At the r²SCAN+rVV10 level, Cs2NaCdAs2 (Ibam) shows a volume per atom of 32.7 A^3/atom. According to DFT-r2SCAN, orthorhombic chromium manganese silicide Cr₂MnSi₆ (C222, No. 21) has a volume per atom of 11.6 A^3/atom.